Compound & System & Theory & Result \\
\hline
Pb replacing Cu at the Σ5 [001](310) symmetrical tilt boundary of fcc Cu & one lead atom for every 0.20 nm² of grain boundary, elongated normal to it at 0 K with transverse dimensions constrained, 40-site bicrystal of least width 3.6 Å, boundaries separated by 12 Å, strain based on the clean bicrystal's length, positive values tensile & RPBE & tensile stress at 18% strain 8.8 GPa; tensile stress at 19.5% strain 9.0 GPa; tensile stress at 20.25% strain 8.9 GPa; tensile stress at 21% strain 6.6 GPa \\
O segregated interstitially to the Σ9 (114)[1$\bar{1}$0] STGB in bcc W & one oxygen atom for every 0.21 nm² of grain boundary, elongated normal to it at 0 K with transverse dimensions constrained, 34-site bicrystal of least width 4.5 Å, boundaries separated by 13 Å, strain based on the clean bicrystal's length, positive values tensile & RPBE & tensile stress at 0% strain -6.7 GPa; tensile stress at 3% strain 5.8 GPa; tensile stress at 6% strain 15.6 GPa; tensile stress at 9% strain 20.0 GPa; tensile stress at 12% strain 23.1 GPa; tensile stress at 13.5% strain 24.2 GPa \\
Σ7 (321)[-111] symmetric tilt grain boundary in fcc Au & loaded normal to the GB at 0 K, lateral dimensions fixed, 44-site bicrystal, minimum width 5.1 Å, GB spacing 12 Å, 450 eV cutoff, strain relative to the clean bicrystal length, tension positive & DFT-PBEsol & tensile stress at 16.5% strain 12.8 GPa; tensile stress at 21% strain 9.2 GPa \\
Σ3 (111)[1-10] symmetric tilt grain boundary in CsCl-type NiAl & loaded normal to the GB at 0 K, lateral dimensions fixed, 32-site bicrystal, minimum width 4.0 Å, GB spacing 14 Å, 450 eV cutoff, strain relative to the clean bicrystal length, tension positive & RPBE & tensile stress at 0% strain -0.1 GPa; tensile stress at 3% strain 6.9 GPa; tensile stress at 6% strain 12.1 GPa; tensile stress at 9% strain 15.7 GPa; tensile stress at 12% strain 18.0 GPa; tensile stress at 15% strain 19.7 GPa \\